Q: What does r²SCAN+rVV10 give for rhombohedral BiLa3S6 (R-3, no. 148)?
A: The bulk modulus is 62 GPa.